According to r2SCAN meta-GGA, CdAl4As4S (I-4) has a volume of 23.2 Å³/atom.
According to r2SCAN+rVV10, the (2 1 1) face of Al2BiSb (I-42d) has a surface energy of 0.73 J/m2.
According to r2SCAN meta-GGA, the (1 1 1) face of SrPd2In (Pnma) (remark: perhaps lowered by a distortion) has a surface energy of 0.88 J/m2.
According to r2SCAN meta-GGA, Zr5Ru19P12 (P-62m) (NSP calculation) has a formation energy of -0.89 eV/atom.
According to r2SCAN meta-GGA, the (0001) face of ThNi2Al (P6_3/mmc) (NSP calculation) has a surface energy of 1.56 J/m2.
According to r2SCAN meta-GGA, the (21-30) face of Rb2LiAlH6 (P-3m1) has a surface energy of 0.33 J/m2.
At the r2SCAN meta-GGA level, Sr5Ti5O13 (P4/m) (remark: the magnetic order is undecided) shows a largest atomic moment of 0.41 μB, a magnetisation of 0.16 T, a size of the spin polarisation at Fermi level of 89 % and a lead of parallel spins over the best other order of 2 meV per magnetic atom.
At the HSE06 with spin-orbit coupling level, La5AgS8 (I-4) shows a computed band gap of 2.43 eV.
At the derived from DFT (r2SCAN) level, Sr3Sc4O9 (R3) shows a band gap of the r2SCAN run from which G0W0 starts of 4.14 eV.
According to r2SCAN+rVV10, Ba3S4I2 (C2/m) has a magnetic moment of 0.00 μB/atom.
At the r2SCAN meta-GGA level, Fe9Co7 (Pm-3m) shows a largest atomic moment of 3.04 μB, a magnetisation of 2.45 T, a size of the spin polarisation at Fermi level of 27 % and a lead of parallel spins over the best other order of 115 meV per magnetic atom.
According to r2SCAN meta-GGA, LiTm3In4 (P4/mmm) has a volume of 23.6 Å³/atom.